Computed values

We ran r2SCAN on half-Heusler YNiBi (F-43m) (at 4 GPa) and found that its average volume per atom is 21.4 Å^3/atom.